Computed values

L10 TiGa, same cell size and shape as TiAl | DFT-PBEsol | DOS within ~0.2 eV of EF 0.735 states/eV per atom | average vF 4.104 10⁵ m/s | largest on-site spin moment 0.000 μB
cubic BAs in F-43m, +2.25% biaxial strain in the (001) plane, other dimensions held | DFT-HSE06 | calculated energy band gap 1.60 eV; vs expt.: unstrained BAs (zincblende, F-43m): band gap 1.82 eV
ZnGeN2 in R-3m, -2.4% biaxial strain in the (0001) plane | DFT-PBEsol | lowest optical phonon frequency at Γ (imaginary shown as negative) 102.4 1/cm | mean κ_lat (T = 300 K) 9.533 W/m·K | phonon thermal conductivity κph in the plane normal to c at 300 K 11.69 W/m·K | κL along the c axis at 300 K 5.228 W/m·K | Tr(κL)/3 at 300 K with zero isotopic mass variance 9.798 W/m·K
RuIr in P4/mmm | DFT-r2SCAN | bulk elastic modulus 360 GPa